Simulation summary

Se on As's site next to a vacancy of Ga in zinc-blende GaAs (F-43m) (charge 0, spin 1, about Cs symmetry, nucleus: As with 4 Ga at 2.45 to 2.48 Å, 4.09 Å from the atom with the most spin, mean of 2 alike) was studied in PBEsol on HSE06 geometries (remark: the ground state is unsure), where its quadrupole coupling eQVzz/h of ⁷⁵As equals 10.1 MHz and its net spin on the atom (in its Voronoi cell) equals 0.039 electrons.